DFT results

Sc4GaN3 (space group P63/mmc) | r2SCAN | volume 13.5 Å³/atom